Crystal  Symmetry  System  Theory  Remark  Result  expt.
black dioptase (copper metasilicate)  -  -  r²SCAN+DMFT at 600 K, paramagnetic  -  maximum DMFT instantaneous local moment √⟨m_z²⟩ 0.93 μB; max. long-lived local moment mz (DMFT, PM phase) 0.85 μB  -
karelianite (vanadium(III) oxide)  -  bands: r2scan, kelvin: 600  r²SCAN+DMFT on the frontier bands at 600 K  -  instantaneous on-site magnetic moment along a single axis from dynamical mean-field theory applied to the frontier bands 1.9 μB  -
Fe₄Sr₃O₉  Im3̄  (321)-oriented surface  r²SCAN+U  may be polar  surface formation energy 0.99 J m⁻²  -
PdLa₂S₅  Pc  -  r²SCAN+rVV10  -  ρ_calc 5.19 g/cm3; energy above the convex hull of competing phases 30 meV per atom; energy of cohesion 5.26 eV per atom  -
AgCrZr₂  P4/nmm  -  r2SCAN  -  V/N 19.1 Å^3/atom  -
MgNi4As3  Imm2  -  r²SCAN+rVV10  -  ρ_calc 7.15 g/cm3; energy of cohesion 4.21 eV per atom; N(EF) 0.354 per eV per atom  -
La3ScGe3  Pbam  -  r2SCAN  -  ρ_calc 5.96 g/cm3; energy above the convex hull of competing phases 63 meV per atom; energy of cohesion 4.83 eV per atom; N(EF) 0.33 per eV per atom  -
platinum(III) oxide  P1̄  -  r2SCAN  the magnetic order is undecided  magnetic moment per atom 0.03 μB/atom  -
CrGe₂  P4/mmm  double counting: fixed, bands: pbesol, kelvin: 600  PBEsol+DMFT at 600 K with a fixed double counting  -  DMFT magnetic-ion character of the band-edge states (lesser of the two edge values, 0 if there is no gap or a broad band defines it) 0.00 %  -
NbAg₂SbO₆  C2/m  (110)-oriented surface  r2SCAN  -  surface formation energy 0.74 J m⁻²  -
Mn₂HfMg  I4/mmm  -  r2SCAN  -  site magnetic moment (max.) 3.82 μB; magnetisation μ0M 0.00 T; magnitude of the spin polarisation P at the Fermi energy 0.00 %; E(lowest non-FM order) − E(FM) -9 meV per magnetic atom  -
ordered Hf₀.₇₅Ti₀.₂₅C  Pm3̄m  -  anisotropic Eliashberg theory in r²SCAN  -  anisotropic Eliashberg Tc (r2SCAN) 0.0 K  -
VSnYS₅  P2₁  -  r²SCAN+rVV10  -  magnetic moment per atom 0.00 μB/atom  -
Ni₈Fe₄Th  I4/mmm  -  r2SCAN  -  computed electronic band gap 0.00 eV  -
MnRhP  Pnma  -  r2SCAN  -  magnetic moment per atom 1.12 μB/atom  MnRhP (Fe2P type, P-62m): saturation moment per atom = 1 μB
germania  C2/m  -  HSE06  -  computed electronic band gap 4.12 eV  GeO2 (amorphous): optical gap = 5.6 eV (absorption edge, fused glass)
Co₂Ti₃VP₆O₂₄  R3  -  a test of r²SCAN+U's magnetic order (no splitting calculated)  not an altermagnet  mean AM spin splitting at the HSE06 level 0.000 eV  -
ordered Ga₀.₅Al₁.₅O₃  R3̄  -  r2SCAN  -  V/N 8.8 Å^3/atom  -
La2Fe3Sn5  P4/mnc  -  r2SCAN  -  ρ_calc 7.55 g/cm3; energy above the convex hull of competing phases 176 meV per atom; energy of cohesion 4.09 eV per atom; N(EF) 0.55 per eV per atom  -
HfTaN3  P6/mmm  -  r2SCAN  -  formation energy from the elements -1.36 eV per atom  -
Al₆Mn₄Ni₅Ge₃O₂₄  Cm  -  r2SCAN  -  ρ_calc 5.04 g/cm3; energy above the convex hull of competing phases 40 meV per atom; energy of cohesion 5.49 eV per atom  -
MnN  F-43m  -  r2SCAN  -  formation energy from the elements -0.44 eV per atom  -
B₃NO₆  P1  -  r2SCAN  -  G 4 GPa; modulus of elasticity in tension 10 GPa  -
AlGa₃Li₄Ge₄  I4̄2m  -  r2SCAN  -  V/N 17.6 Å^3/atom  -
α-gallium(III) oxide  -  spin polarisation off  r2SCAN  -  computed electronic band gap 3.55 eV  Ga2O3 (α, corundum, R-3c): band gap = 5.1 eV
VNb₉O₂₅  P4/n  -  r²SCAN+rVV10  -  formation energy from the elements -2.90 eV per atom  -
Sc3InSe4  Pmm2  -  r²SCAN+rVV10  -  magnetic moment per atom 0.00 μB/atom  -
CuNiCoFeO4  Pm  -  r²SCAN+U  -  ρ_calc 5.69 g/cm3; energy above the convex hull of competing phases 45 meV per atom  -
Mn₄Ti₃Sb  Im3̄m  -  r2SCAN  -  magnetic moment per atom 0.75 μB/atom  -
Ni₃Co₂Ac  Pmma  -  r2SCAN  -  ρ_calc 9.56 g/cm3; energy above the convex hull of competing phases 119 meV per atom; energy of cohesion 4.50 eV per atom; N(EF) 0.60 per eV per atom  -
Si₂O₃Se  Ima2  -  diffusion Monte Carlo on cohesion (with LDA's fixed nodes, against r²SCAN)  -  DMC correction to the cohesive energy 0.04 eV per atom  -
Hf₂PtS₅  P1̄  -  r²SCAN+rVV10  -  computed electronic band gap 1.05 eV  -